## SnAuY (P63mc), r2SCAN structure
r2SCAN+SOC + Boltzmann transport with a constant mean free path results
remark: not checked against measurements
transverse orbital magnetoresistance Δρ/ρ (averaged over three axes, with field times mean free path at 100 T nm): 1.8 %
transverse orbital magnetoresistance Δρ/ρ (averaged over three axes, with field times mean free path at 1000 T nm): 110 %
longitudinal orbital magnetoresistance Δρ/ρ (averaged over three axes, with field times mean free path at 100 T nm): 0.30 %
longitudinal orbital magnetoresistance Δρ/ρ (averaged over three axes, with field times mean free path at 1000 T nm): 8.4 %

## amorphous oxide with a metal composition of In:Ga:Zn = 3:2:1, In atom (bonded to 6 O and 1 H; to 6 O without the defect; 2.00 Å from the defect) at interstitial H (charge -1; as H on metal; nearest metals In at 1.7 Å, In at 2.0 Å, Ga at 2.6 Å, Ga at 2.7 Å and Ga at 3.5 Å)
DFT (r2SCAN) results
remark: such values missed their lab check, which had only other elements; a learned potential made the glass; usually not the lowest form at this charge
quadrupole coupling C_Q of ¹¹⁵In: 165 MHz
field-gradient asymmetry η: 0.30